Calculated properties

1. K2YUS4 in No. 10: r²SCAN+rVV10 dNN(Y–S) 2.77 Å, dNN(U–S) 2.81 Å, dNN(K–S) 3.15 Å
2. ordered Ba0.2Sr0.2Ca0.6 in No. 63: r²SCAN dNN(Ba–Ca) 3.94 Å, smallest calcium–calcium separation d_min 3.95 Å, dNN(Sr–Ca) 4.00 Å
3. SrZn3 in No. 59: r²SCAN smallest zinc–zinc separation d_min 2.57 Å, dNN(Sr–Zn) 3.32 Å
4. KInGa2Cl8 in No. 164: r²SCAN+rVV10 dNN(Ga–Cl) 2.15 Å, dNN(K–Cl) 3.11 Å, dNN(In–Cl) 3.24 Å
5. IrPtCuAl in No. 216: r²SCAN dNN(Ir–Cu) 2.59 Å, dNN(Pt–Al) 2.59 Å
6. KAg2Be2F7 in No. 155: r²SCAN dNN(Be–F) 1.53 Å, dNN(Ag–F) 2.47 Å, dNN(K–F) 2.62 Å
7. YScIrAg in No. 216: r²SCAN dNN(Sc–Ir) 2.95 Å, dNN(Y–Ag) 2.95 Å
8. SrAg8Te6 in R-3: r²SCAN+rVV10 dNN(Ag–Te) 2.76 Å, dNN(Sr–Te) 3.27 Å
9. SrYAgTeSe2 in Cmcm: r²SCAN+rVV10 dNN(Ag–Se) 2.62 Å, dNN(Ag–Te) 2.75 Å, dNN(Y–Se) 2.91 Å, dNN(Sr–Se) 3.22 Å
10. HfTiCBr2 in No. 156: r²SCAN+rVV10 dNN(Ti–C) 2.22 Å, dNN(Hf–C) 2.27 Å, dNN(Ti–Br) 2.65 Å, dNN(Hf–Br) 2.76 Å
11. CaAgF6 in No. 2: r²SCAN dNN(Ag–F) 1.91 Å, dNN(Ca–F) 2.27 Å
12. Fe6Zn2Ga in No. 12: r²SCAN smallest iron–iron separation d_min 2.43 Å, dNN(Fe–Ga) 2.54 Å, dNN(Fe–Zn) 2.54 Å
13. C6H15N3O9 in No. 4: r²SCAN+rVV10 dNN(H–O) 0.97 Å, dNN(H–N) 1.02 Å, dNN(C–H) 1.09 Å, dNN(C–O) 1.22 Å, dNN(O–N) 1.24 Å
14. AgCoCrF6 in No. 163: r²SCAN+U dNN(Cr–F) 1.92 Å, dNN(Co–F) 2.05 Å, dNN(Ag–F) 2.45 Å
15. CaLaCo4Si2 in No. 187: r²SCAN dNN(Co–Si) 2.34 Å, dNN(Ca–Co) 2.74 Å, dNN(La–Co) 2.85 Å
16. PdC10N2H10Cl6 in No. 2: r²SCAN+rVV10 dNN(N–H) 1.03 Å, dNN(H–C) 1.08 Å, smallest carbon–carbon separation d_min 1.37 Å, dNN(C–Cl) 1.72 Å, dNN(H–Cl) 2.20 Å, dNN(Pd–Cl) 2.32 Å
17. Hg6TiAs4Cl7 in No. 205: r²SCAN+rVV10 smallest arsenic–arsenic separation d_min 2.41 Å, dNN(Ti–Cl) 2.43 Å, dNN(Hg–As) 2.50 Å, dNN(As–Cl) 3.16 Å
18. SrPdAuGa2 in P4/nmm: r²SCAN dNN(Pd–Ga) 2.50 Å, dNN(Au–Ga) 2.64 Å, dNN(Sr–Ga) 3.40 Å
19. Nb2Rh2Pd in No. 12: r²SCAN dNN(Nb–Rh) 2.67 Å, dNN(Nb–Pd) 2.74 Å
20. Sb4Te2Se in No. 166: r²SCAN+rVV10 smallest antimony–antimony separation d_min 2.90 Å, dNN(Sb–Te) 2.98 Å, dNN(Sb–Se) 3.01 Å
21. Cs2SiCl5F in I4mm: r²SCAN+rVV10 dNN(Si–F) 1.65 Å, dNN(Si–Cl) 2.24 Å, dNN(Cs–Cl) 3.54 Å
22. Ba2PbTe3 in Immm: r²SCAN+rVV10 dNN(Pb–Te) 3.32 Å, dNN(Ba–Te) 3.43 Å
23. YPdPt2Si2 in No. 164: r²SCAN dNN(Pt–Si) 2.41 Å, dNN(Pd–Si) 2.71 Å, dNN(Y–Pt) 3.10 Å
24. YZnGa3 in No. 5: r²SCAN smallest gallium–gallium separation d_min 2.42 Å, dNN(Zn–Ga) 2.51 Å, dNN(Y–Ga) 3.09 Å